Computed values

AlH$_2$Cl* → AlHCl* + H* on the Al-terminated Al$_3$Ta(110) surface was studied in harmonic transition-state theory on rev-vdW-DF2 (remark: this method missed its lab check on barriers), where its log10(k$_1$/s⁻¹), forward step, T = 200 °C equals 6.3, its log10(k$_1$/s⁻¹), forward step, T = 300 °C equals 7.7, its log10(k$_1$/s⁻¹), forward step, T = 400 °C equals 8.6 and its base-10 logarithm of the reactive sticking coefficient at 300 °C equals 0.0.

Within LAK on r2SCAN geometries, 1.3×10²¹ cm⁻³ Ga-doped SiC (polytype 4H, P63mc, C-site dopant fraction 2.78%) (periodic supercell, dopant charge state q = 0, h site next to 4 Si, undoped r2SCAN cell parameters, site point group 3m, SOC not included) (remark: not checked against measurements; another form is close in energy, and other methods may prefer it; the valence band edge is ill-defined) is found to have a calculated mean energy of the third-lowest minority-spin impurity band in the gap (above the valence band edge) of 1.51 eV, a calculated bottom of the third-lowest minority-spin impurity band in the gap (above the valence band edge) of 1.17 eV, a calculated top of the third-lowest minority-spin impurity band in the gap (above the valence band edge) of 1.79 eV, a filling of the third-lowest minority-spin impurity band in the gap of 20 %, a share on Ga of the third-lowest minority-spin impurity band in the gap of 31 % and a share on Ga's neighbors of the third-lowest minority-spin impurity band in the gap of 27 %.